formula & symmetry & case & functional & remark & result \\
\hline
Mg2Ti4CN & P-3m1, no. 164 & - & r²SCAN & - & phonon contribution to the basal-plane electrical resistivity at 300 K 20.57 μΩ-cm; 300 K lattice-scattering resistivity along c 60.19 μΩ-cm; e-ph coupling constant 0.293; electron MFP at 300 K 6.718 nm \\
Sn4Se3Te & R-3m, no. 166 & +1.5% biaxial strain in the (0001) plane & GAM & - & V/N 32.5 Å^3/atom \\
BeZn3S4 & P-43m, no. 215 & - & PET-OMat-S (machine-learned potential) & without LO-TO splitting & ω_max(Γ) 482 cm-1 \\
MgGa2Se3Te & P1, no. 1 & +0.75% uniaxial strain along [010] & r²SCAN & - & V/N 27.4 Å^3/atom \\
Pd3B & P6322, no. 182 & - & GGA-PBEsol & - & heat of formation -0.26 eV atom⁻¹ \\
Ca3Cd2 & Immm & - & HSE & without LO-TO splitting & ω_max(Γ) 177 cm-1 \\
WMo2STe3Se2 & Cm, no. 8 & -3% biaxial strain in the (001) plane & r²SCAN+rVV10 & - & lattice parameter a 17.01 angstrom; length of lattice vector b 3.293 angstrom; lattice constant c 7.328 angstrom; calculated density 7.835 g/cm³; mean nearest-neighbour distance 2.532 angstrom; distance from molybdenum to the closest atom in its first coordination shell 2.385 angstrom \\
HfMoSi2C4 & P3m1, no. 156 & +2% biaxial strain in the (0001) plane, other dimensions held & HSE & - & strain energy 14.22 meV/atom; average of the two in-plane principal stresses (tension taken as positive) 8.944 GPa \\
CdB2ZrS3O3 & P1, no. 1 & - & MACE-MPA-0 (machine-learned potential) & without LO-TO splitting & ω_max(Γ) 1225 cm-1 \\
TiSi3C4 & Pmm2, no. 25 & -0.5% biaxial strain in the (001) plane & GGA-PBEsol & - & frequency of the lowest Γ-point optical mode (negative values denote imaginary frequencies) 185.3 cm-1; average ε∞ 10.25; long-wavelength refractive index n∞ averaged over polarisation directions 3.202 \\
Ca3SeC3 & P-6m2 & +2% biaxial strain in the (0001) plane, other dimensions held & GGA-PBEsol & - & strain energy 7.425 meV/atom; average of the two in-plane principal stresses (tension taken as positive) 3.254 GPa \\
TiNi2Al & P63/mmc, no. 194 & - & HSE & - & density of states within about 0.2 eV of the Fermi energy 0.529 states/eV per atom \\